DFT results

* 6-atom Al cluster on the Pt(111) surface, unreacted adsorbed state: RPBE (remark: the same calculation in r2SCAN+rVV10 missed its lab check; rests on an intact structure that is metastable against reacting with the surface) energy of the heaped or upright form less the flat-lying form 1.39 eV
* a 5-atom Pt cluster on Al(111), unreacted with the surface: PBEsol (remark: the same calculation in r2SCAN+rVV10 missed its lab check; a larger cell may hold a lower, longer shape; rests on an intact structure that is metastable against reacting with the surface) energy of the heaped or upright form less the flat-lying form 1.70 eV
* W_4 on TiN(111):NH, with NH in all sites of the next N layer, unreacted adsorbed state: r2SCAN+rVV10 (remark: this method missed its lab check; a larger cell may hold a lower, longer shape; rests on an intact structure that is metastable against reacting with the surface; an idealized termination) energy of the heaped or upright form less the flat-lying form -4.09 eV
* Co_6 cluster on monolayer MoSe₂, unreacted adsorbed state: HSE06+D3(BJ)//r2SCAN+rVV10 (remark: the same calculation in r2SCAN+rVV10 missed its lab check; the program warned about an electronic state; the flat form isn't level) energy of the heaped or upright form less the flat-lying form -0.10 eV
* a 6-atom Cu cluster on monolayer MoTe2, unreacted with the surface: PBEsol (remark: the same calculation in r2SCAN+rVV10 missed its lab check) energy of the heaped or upright form less the flat-lying form -0.20 eV
* a 3-atom Bi cluster on Ru(0001), with a quarter layer of O in hcp hollows (2×2), unreacted with the surface: PBEsol (remark: the same calculation in r2SCAN+rVV10 missed its lab check) energy of the heaped or upright form less the flat-lying form 2.70 eV
* 5-atom Cu cluster on the Ag(111) surface, unreacted adsorbed state: PBEsol (remark: the same calculation in r2SCAN+rVV10 missed its lab check) energy of the heaped or upright form less the flat-lying form 0.28 eV
* a 4-atom Fe cluster on monolayer MoS2, unreacted with the surface: r2SCAN+rVV10 in VASP (remark: this method missed its lab check; the flat form isn't level) energy of the heaped or upright form less the flat-lying form -0.78 eV